Calculated properties

diffusion of the Ni self-interstitial along the coincidence interface of Si-terminated NiSi2(111) with Ta-terminated WC-type TaN(0001) (7:12 coincidence cell, rotation angle 10.9°, TaN strained by -1% and -1%) was studied in PBEsol (remark: the same calculation in r2SCAN missed its lab check; an idealized interface), where its defect segregation energy, E_seg, from the NiSi2 bulk to the boundary (negative for attraction) equals -1.72 eV. diffusion of the Si vacancy along the coincidence interface of Si-terminated NiSi2(111) with Ti-terminated TiN(111) (7:12 coincidence cell, rotation angle 10.9°, TiN strained by -2.8% and -2.8%) was studied in PBEsol (remark: the same calculation in r2SCAN missed its lab check; an idealized interface), where its defect segregation energy, E_seg, from the NiSi2 bulk to the boundary (negative for attraction) equals 0.04 eV. diffusion of the Si vacancy along the coincidence interface of Si-terminated NiSi2(111) with Si-terminated 3C-SiC(111) (9:13 coincidence cell, rotation angle 13.9°, SiC strained by 2.9% and 2.9%) was studied in RPBE (remark: the same calculation in r2SCAN missed its lab check; an idealized interface), where its defect segregation energy, E_seg, from the NiSi2 bulk to the boundary (negative for attraction) equals 0.06 eV. Within RPBE, diffusion of the Ni self-interstitial along the Σ3 (111)[1-10] symmetric tilt grain boundary in fluorite NiSi2 (remark: not checked against measurements) is found to have a defect segregation energy, E_seg, from the NiSi2 bulk to the boundary (negative for attraction) of -1.38 eV.